DFT results

triclinic Ag24FeP7Te32 (P1) by r2SCAN+rVV10 (remark: the magnetic order is undecided) → largest atomic moment 3.12 μB, magnetisation 0.02 T, size of the spin polarisation at Fermi level 62 %, lead of parallel spins over the best other order 0.0 meV per magnetic atom